{"compound": "YGaS₃", "space_group": "#40", "method": "G0W0 with spin-orbit coupling", "calculated band gap [eV]": 3.5}
{"compound": "Mg₂Ni₃O₅", "space_group": "#71", "method": "r2SCAN+U", "largest atomic moment [μB]": 1.68, "magnetisation [T]": 0.00, "lead of parallel spins over the best other order [meV per magnetic atom]": -64}
{"compound": "NiZn₅", "space_group": "#189", "method": "r2SCAN+rVV10", "volume [Å³ per atom]": 13}
{"compound": "aluminum antimonide", "method": "r²SCAN", "electronic permittivity by r2SCAN": 10.21, "observed": "electronic permittivity = 10.24 (cubic)"}
{"compound": "GeTeS", "space_group": "#14", "method": "r2SCAN+D4", "calculated band gap [eV]": 1.4}
{"compound": "Na₂SrO₂", "space_group": "#164", "method": "G0W0 with the Bethe-Salpeter equation (from r2SCAN)", "calculated optical gap by G0W0 and the Bethe-Salpeter equation [eV]": 4.66, "energy of the lowest direct exciton by G0W0 and the Bethe-Salpeter equation [eV]": 4.66, "calculated binding energy of the exciton that the optical gap counts [eV]": 0.53}
{"compound": "Al4C2SeS", "space_group": "P3m1", "method": "rev-vdW-DF2", "net moment [μB per atom]": 0.0}
{"compound": "Sc₂SiI₂", "space_group": "#166", "system": "gap: own, wavelength: 193, period: 100, width: 30, height: 150", "method": "Meep, on r2SCAN", "wire-grid extinction ratio at 193 nm [dB]": 20.8, "wire-grid transmittance at 193 nm [%]": 31}
{"compound": "sulvanite copper niobium sulfide", "method": "r2SCAN+rVV10", "net moment [μB per atom]": 0.0}
{"compound": "Pt₇InGe₂", "space_group": "#139", "method": "linear response in PBEsol", "electron-phonon coupling λ": 0.34}
{"compound": "TaNbB₃", "space_group": "#63", "method": "r²SCAN", "bulk modulus [GPa]": 300}
{"compound": "Ca₂Pd₃(0001) surface", "space_group": "#166", "method": "r2SCAN+rVV10", "surface energy [J/m²]": 0.8}
{"compound": "Mn₂Pd₄GaSb", "space_group": "#166", "method": "Meep, on r2SCAN", "contrast of the mask's dense lines [%]": 96.4, "mask's difference in best focus between two pitches [nm]": 6.3}
{"compound": "PtSe2", "space_group": "P-3m1", "system": "temperature: 300", "method": "r2SCAN+rVV10", "share of the heat-carrying phonons' scattering that is by four-phonon collisions at 300 K by the Boltzmann equation in r2SCAN [%]": 4.2, "free path beyond which half of the heat is carried at 300 K by the Boltzmann equation in r2SCAN [nm]": 87.0}
{"compound": "Y₂Cu₂Se", "space_group": "#166", "method": "r2SCAN+D4", "volume [Å³ per atom]": 21}
{"compound": "MgBeSn₂As₄", "space_group": "#82", "method": "B3LYP", "net moment [μB per atom]": 0.0}
{"compound": "spinel Y₂CdS₄", "method": "HSE", "energy of formation [eV per atom]": -1.9}
{"compound": "CrIr3", "space_group": "P-6m2", "method": "r2SCAN, with independent particles", "film's extinction coefficient k at 193 nm": 2.36, "film's refractive index n at 193 nm": 1.05, "thickness for an optical density of 3 at 193 nm [nm]": 47}
{"compound": "Ga₄GeBi₂Te", "space_group": "#121", "method": "r2SCAN+rVV10", "remark": "with spin-orbit coupling", "energy above competing phases [meV/atom]": 37}
{"compound": "ScNiGa₂", "space_group": "#63", "method": "phonons alone in r2SCAN, at 300 K", "mean free path of electrons at 300 K in r2SCAN [nm]": 8.5}
{"compound": "Hf₃ZrC₄", "space_group": "#221", "method": "r2SCAN, with independent particles", "film's extinction coefficient k at 365 nm": 1.76, "film's refractive index n at 365 nm": 2.60}
{"compound": "ZrIn(100) surface", "space_group": "#123", "method": "r²SCAN", "work function [eV]": 4.2}
{"compound": "α-V₄As₃", "method": "r²SCAN", "energy of formation [eV per atom]": -0.6}
{"compound": "In₈SbAs₇", "space_group": "#216", "method": "Boltzmann equation in r2SCAN", "remark": "without scattering by electrons", "ratio of the best direction's lattice thermal conductivity to the worst's at 300 K by the Boltzmann equation in r2SCAN": 1.00, "lattice thermal conductivity in its worst direction at 300 K by the Boltzmann equation in r2SCAN [W/(m K)]": 16.43, "mean lattice thermal conductivity in r2SCAN at 300 K [W/(m K)]": 16.4}